Computed values

Task: estimate the hybrid DFT (HSE06) result for Nd2S3 (Pnma) (remark: 4f levels left out).
Answer: calculated minimum direct band gap 1.53 eV
Experimentally, Nd2S3 (γ, Th3P4-defect structure, I-43d) has an optical gap of 3.0 eV (approximate value, optical absorption).

Task: estimate the DFT (r2SCAN) result for CaH4C4O6 (C2221).
Answer: E_form -1.2 eV atom⁻¹

Task: estimate the r²SCAN+U result for SrLaFe2O6 (P21/m).
Answer: oxygen 2p occupation number per atom 5.1 and E_F-referenced center of mass of the occupied O 2p partial DOS -3.12 eV

Q: What does DFT (r2SCAN) give for Cu3Au3Al2 (Pmmm)?
A: The optical dielectric constant (real part, 633 nm) is -7.4 and the dielectric loss factor ε″ at 633 nm wavelength is 8.9.